Computed values

When an O atom (bonded to 2 In, 1 Ga and 1 Zn at 1.88 to 2.25 Å) in amorphous InGaZnO_x (In/Ga/Zn molar ratio 5/1/6) (defect-free, quenched sample 6) is calculated with r2SCAN with semicore states (remark: such values missed their lab check; a learned potential made the glass; the sign means little, as η is near 1), the quadrupole coupling C_Q of ¹⁷O is 1.80 MHz.
When reacted SiH2 (split into Si (on W) and 2 × H (on W)) on adsorbate-free W(110) (coverage 0.88 per nm²) is calculated with r2SCAN on r2SCAN+rVV10 geometries (remark: other products may be lower), the work function with the adsorbate is 4.92 eV.
When Mo(CO)6 adsorbed on bare hexagonal La2O3(0001) (coverage 0.83 per nm², intact) is calculated with rev-vdW-DF2//r2SCAN+rVV10 (remark: not checked against measurements; a bond of the surface opens), the adsorption energy (negative if bound) is -0.71 eV.
We ran r2SCAN with semicore states on an O atom (bonded to 2 In and 1 Ga at 1.79 to 2.08 Å) in amorphous In-Ga-Zn oxide (In:Ga:Zn = 3:1:1) (defect-free, quenched sample 8) (remark: such values missed their lab check; a learned potential made the glass) and found that its quadrupole coupling C_Q of ¹⁷O is 4.93 MHz.
We ran HSE06 ΔSCF on r2SCAN+rVV10 geometries on an F atom (in C5HF6O2; bonded to C; one of 6 alike) of reacted hexafluoroacetylacetone (enol) (split into C5HF6O2 (on Hf) and H (on O)) on hydroxylated (001) face of monoclinic-phase HfO2 bearing 7.6 bridging OH groups per square nanometer (coverage 0.95 per nm²) (remark: its lab check passed, but had no case like this; other products may be lower) and found that its core-level F 1s binding energy (from the vacuum level of the adsorbate-free surface, calibrated to one measured line) is 693.31 eV.
When the aqueous conversion of [Ga(C3H4N2)2(OH)(H2O)3]²⁺ (octahedral, singlet, ligand bound by 2 ring N, protonated at ring N ×2) to [Ga(C3H4N2)2(OH)(H2O)]²⁺ (tetrahedral, singlet, ligand bound by 2 ring N, protonated at ring N ×2) (balanced by liquid water; ligand, in any protonation state: imidazole) is calculated with r2SCAN-D4/SMD//B3LYP-D4 with no outer waters (remark: not checked against measurements), the standard Gibbs energy change at 25 °C is 18.8 kJ/mol.
When interstitial H in amorphous In-Si-Zn oxide (In:Si:Zn = 3:1:2) (145-atom sample no. 5, Fermi level at the conduction band minimum, against ½H2) is calculated with HSE06 (remark: a learned potential made the glass; not checked against measurements; includes a lasting rearrangement of the glass), the formation energy at the most stable site (charge -1, as a hydroxyl beside two trapped electrons) is -0.40 eV.
When 4H-SiC(11-20) with 18.6 H per nm² adsorbed onto the initially bare surface (1.07 nm² cell) is calculated with r2SCAN+rVV10 (remark: a rebuilt layer, which a real surface needn't reach; from a provisional projection), the mean H-C ICOHP (added H bonded to 1 C) is -8.38 eV and the mean H-C bond order ICOBI (added H bonded to 1 C) is 0.90.
When Si–O bond cleavage in SiF3-OAl(OH)2(H2O) (aluminum silicate cluster model) by HF in aqueous solution (3 further explicit waters, etchant at 1 mol/L, associative path) is calculated with r2SCAN-D4/SMD//B3LYP-D4 (remark: this method missed its lab check; the metal has fewer neighbors than in many solids, so may react far more easily than its film; the metal may hold too few waters; forms with a further bridge, which can be much lower, were left out), the Gibbs energy barrier at 25 °C (largest rise from the reactants or any minimum reached first) is 38.5 kJ/mol and the log10 of the Eyring rate per bond in s⁻¹ (25 °C, 1 mol/L of etchant) is 6.0.
We ran DD-RSH-CAM on an iridium substitutional on barium in rhombohedral TiBaO3 (remark: spin-orbit coupling matters here, and is left out; less sure for a partly filled d or f shell; a charge may not be stable) and found that its transition level above valence band (+1/0) is 3.26 eV, its transition level below conduction band (+1/0) is 1.94 eV, its transition level above valence band (0/-1) is 3.41 eV and its transition level below conduction band (0/-1) is 1.78 eV.
When the indium-tellurium pair (In_Si–Te_Si) in diamond cubic Si (in its lowest form at each charge) is calculated with r2SCAN, the relaxation volume (charge +1, Fermi level at the valence band top) is 24.4 Å³, the relaxation volume (charge +1, Fermi level at the conduction band bottom) is 21.5 Å³, the slope of the formation energy with tensile biaxial strain in the (001) plane (charge +1, Fermi level at the valence band top) is -186 meV/%, the slope of the formation energy with tensile strain under uniaxial stress along [110] (charge +1, Fermi level at the valence band top, minimum over orientations) is -94 meV/% and the slope of the formation energy with tensile strain under uniaxial stress along [110] (charge +1, Fermi level at the valence band top, maximum over orientations) is -80 meV/%.
We ran PBEsol on HSE06 geometries on the manganese-oxygen pair (Mn_Ga–O_N) in wurtzite GaN (P63mc) (charge 0, spin 5/2, about Cs symmetry, nucleus: Ga with 4 N at 1.90 to 1.96 Å, 3.2 Å from the atom with the most spin) (remark: the isotropic part lacks core polarization) and found that its isotropic ⁶⁹Ga hyperfine coupling a is 11.6 MHz and its axial ⁶⁹Ga hyperfine coupling b (A∥ = a + 2b) is 0.78 MHz.